Simulation summary

compound; case; method; remark; transition-state level on the energy profile, with the gas-phase reactant as zero [eV]
the reaction CH3OH* → CH3O* + H* on Ru(0001) precovered with 1.3 cod per nm²; 1.59 nm² cell, cod: 1,5-cyclooctadiene; RPBE//rev-vdW-DF2; any barrier to entering the layer is left out; 0.75
RhF₆(ads) → RhF₅(ads) + F(ads) on Rh(111) at a NH precoverage of 6.0 nm⁻²; 1.01 nm² cell; RPBE//rev-vdW-DF2; "the layer rearranges into a higher form than its reference, and a lower one may exist; any barrier to entering the layer is left out"; -2.53